Simulation summary

[transition-state theory on rev-vdW-DF2//r2SCAN+rVV10] amorphous Si3N4 with 4.3 NH2 and 4.3 NH per 100 Å² of surface, tetrakis(dimethylamido)hafnium adsorbed on a full inhibitor layer of benzoic acid (bound by PhCOOH + NH2* → C7H5O2* + NH3; 4.3 per nm²), less one molecule per cell,, 1.16 nm² supercell (remark: not checked against measurements; one patch of a glass that a learned potential made; the slab has a lower form; with estimated vibrations): log10 of the rate constant of molecular desorption in s⁻¹ (150 °C) = 12.6
[optB88-vdW//r2SCAN+rVV10] clean (110) facet of W, reaction Ta(NMe2)5 → Ta(NMe2)4* + NMe2* (Ta(NMe2)5 = pentakis(dimethylamido)tantalum) at a full inhibitor layer of aniline (bound by aniline → C6H6N* + ½ H2; 2.7 per nm²), 1.48 nm² supercell (remark: not checked against measurements): transition-state energy (relative to the separated reactants) = 1.62 eV, activation barrier (from the adsorbed state) = 2.84 eV, shift of the transition-state energy by the inhibitor (inhibited less uninhibited surface, each at its best site) = 3.57 eV